Simulation summary

formula & symmetry & functional & remark & energy of mixing from InGa3Sb4 and InGa3As4 in the Pm structure [meV/atom] \\
\hline
ordered In$_{0.25}$Ga$_{0.75}$Sb$_{0.75}$As$_{0.25}$ & Pm & PBE0 & doubtful: it includes the strain energy of another functional's geometry & -7.418 \\